Compound, Symmetry, Functional, Mean atomic volume [Å^3/atom]
Ta2CdC, P63/mmc, r2SCAN meta-GGA, 15.5